First-principles data

According to r²SCAN with spin–orbit coupling, Sr2CrO5 (space group C2/m) (remark: The undoped crystal's own electrons and holes change the coefficient by 10 μV/K or more up to 10¹⁹ per cm³ at 900 K, and the second set's often at heavier doping and lower temperature too. Those values hang on the gap, and on giving electrons and holes the same relaxation time. r2SCAN usually makes a gap too narrow. HSE06 gives these bands a gap of 2.13 eV) has a Seebeck coefficient S of the undoped material at 600 K of 696 μV/K and a Seebeck coefficient S of the undoped material at 900 K of 515 μV/K.
According to r²SCAN with spin–orbit coupling, fibrous red P (space group P-1) has a Seebeck coefficient S of the undoped material at 900 K of 50 μV/K.
According to r²SCAN with spin–orbit coupling, YWN3 (space group R3c) has a Seebeck coefficient S of the undoped material at 900 K of -397 μV/K.
At the r²SCAN with spin–orbit coupling level, AgHg2InSe4 (space group Cm) (remark: The undoped crystal's own electrons and holes change the coefficient by 10 μV/K or more up to 10¹⁹ per cm³ at 300 K, up to 10²⁰ at 600 K and up to 10²⁰ at 900 K, and the second set's often at heavier doping and lower temperature too. Those values, of which some even have their sign reversed, hang on the gap, and on giving electrons and holes the same relaxation time. r2SCAN usually makes a gap too narrow. HSE06 gives these bands a gap of 0.23 eV) shows an intrinsic thermopower along the most conductive direction at 300 K of 10 μV/K, an intrinsic thermopower along the most conductive direction at 600 K of 25 μV/K, an intrinsic thermopower along the most conductive direction at 900 K of 28 μV/K, an intrinsic S at T = 300 K along the principal axis with the second-largest σ of -95 μV/K, an intrinsic S at T = 600 K along the principal axis with the second-largest σ of -102 μV/K and an intrinsic S at T = 900 K along the principal axis with the second-largest σ of -107 μV/K.
According to r²SCAN with spin–orbit coupling, Hg4Se3S (space group Pmn2_1) (remark: The undoped crystal's own electrons and holes change the coefficient by 10 μV/K or more up to 10¹⁹ per cm³ at 300 K, up to 10²⁰ at 600 K and up to 10²⁰ at 900 K, and the second set's often at heavier doping and lower temperature too. Those values, of which some even have their sign reversed, hang on the gap, and on giving electrons and holes the same relaxation time. r2SCAN usually makes a gap too narrow. HSE06 gives these bands a gap of 0.01 eV) has a Seebeck coefficient S of the undoped material at 300 K of -82 μV/K, a Seebeck coefficient S of the undoped material at 600 K of -70 μV/K and a Seebeck coefficient S of the undoped material at 900 K of -63 μV/K.
According to HSE06 with spin–orbit coupling, Ba2Zn2P2O (space group C2/m) has an intrinsic thermopower along the most conductive direction at 900 K of -378 μV/K, an intrinsic S at T = 900 K along the principal axis with the second-largest σ of -526 μV/K and a Seebeck coefficient α without doping (third most conductive axis, T = 900 K) of -498 μV/K.
At the r²SCAN with spin–orbit coupling level, CuInTeS (space group I212121) (remark: The undoped crystal's own electrons and holes change the coefficient by 10 μV/K or more up to 10¹⁸ per cm³ at 300 K, up to 10¹⁹ at 600 K and up to 10²⁰ at 900 K, and the second set's often at heavier doping and lower temperature too. Those values, of which some even have their sign reversed, hang on the gap, and on giving electrons and holes the same relaxation time. r2SCAN usually makes a gap too narrow. HSE06 gives these bands a gap of 0.71 eV) shows an undoped thermopower at 300 K with ∇T along c of -231 μV/K, an undoped thermopower at 600 K with ∇T along c of -131 μV/K and an undoped thermopower at 900 K with ∇T along c of -104 μV/K.
According to r²SCAN with spin–orbit coupling, HgCdOSe (space group Pca2_1) (remark: The undoped crystal's own electrons and holes change the coefficient by 10 μV/K or more up to 10²⁰ per cm³ at 300 K, up to 10²¹ at 600 K and up to 10²¹ at 900 K, and the second set's often at heavier doping and lower temperature too. Those values, of which some even have their sign reversed, hang on the overlap, and on giving electrons and holes the same relaxation time. r2SCAN can close a real gap. HSE06 gives these bands a gap of 0.16 eV) has a Seebeck coefficient S of the undoped material at 300 K of -37 μV/K, a Seebeck coefficient S of the undoped material at 600 K of -49 μV/K and a Seebeck coefficient S of the undoped material at 900 K of -58 μV/K.